Calculations on Nb on Mg's site in Mg3CdTe4 (P-43m) (an ordered alloy) with HSE yield a closest niobium–tellurium distance, charge state +2 of 2.69 Å, a displacement of Nb from the lattice site in charge state +2 of 0.01 Å, a closest niobium–tellurium distance, charge state +1 of 2.75 Å, a displacement of Nb from the lattice site in charge state +1 of 0.01 Å, a closest niobium–tellurium distance, charge state 0 of 2.80 Å and a displacement of Nb from the lattice site in charge state 0 of 0.15 Å.